DFT results

Cl-precovered Ru(0001) (5.9 × 10¹⁴ Cl cm⁻²): O2* → 2 O* (simulation cell of 1.02 nm² in the surface plane) was studied in RPBE//rev-vdW-DF2 (remark: any barrier to entering the layer is left out), where its energy of the transition state relative to the gas-phase reactant equals -0.87 eV.
the reaction HF* → F* + H* on Si-terminated IrSi(011) (axes b < a < c) precovered with 10.2 F per nm² (simulation cell of 1.57 nm² in the surface plane) was studied in r²SCAN+rVV10//rev-vdW-DF2 (remark: the same calculation in rev-vdW-DF2 missed its lab check on clean surfaces' barriers; the layer has a lower arrangement that the search missed; the surface itself rearranges; counts from the reactant's rearranged layer; the search may have missed a lower arrangement of the layer; may include a further rebuilding of the surface), where its energy of the transition state relative to the gas-phase reactant equals 0.37 eV and its energy of the transition state less that on the clean surface, both relative to the gas equals 0.67 eV.